DFT results

When zinc oxide in P63mc (wurtzite phase, under pure shear stress on the (11-22) plane in the [-1-123] direction) is calculated with r²SCAN, the stiffness of the softest long-wavelength acoustic wave (at 21% shear strain) is 7.5 GPa.
We ran PBEsol ΔSCF on r²SCAN+rVV10 geometries on a C atom (in C4H9O; bonded to 2 H and 2 C; one of 2 alike) of reacted butanal (turned into C4H9O (with H from the slab, on Ru)) on Ru(0001), with a full layer of H in fcc hollows (coverage 0.99 per nm²) (remark: not checked against measurements; other products may be lower; the hole is probably overscreened in this small cell) and found that its core-level C 1s binding-energy shift (relative to C bonded to 2 H and 2 C in gaseous butanal, 1.52 and 1.52 Å from its heavy neighbours, after adding the adsorbate-free surface's work function) is -1.24 eV.